Compound & Space group & Theory & Small-sphere absorption in water over the 400–700 nm range [μm²/μm³] & Small-sphere absorption in water over the 700–1350 nm range [μm²/μm³] \\
\hline
Sc3Ir7P4 & C2/m & DFT (r2SCAN) & 10 & 4.1 \\